Calculated properties

reduced-density amorphous InGaZnO4 (ρ = 5.24 g cm⁻³), In atom (bonded to 5 O at 2.02 to 2.24 Å), pristine structure from quench run 3 by LAK on r2SCAN geometries (remark: such values missed their lab check, which had only other elements; a learned potential made the glass) -> ¹¹⁵In quadrupolar coupling constant C_Q -192 MHz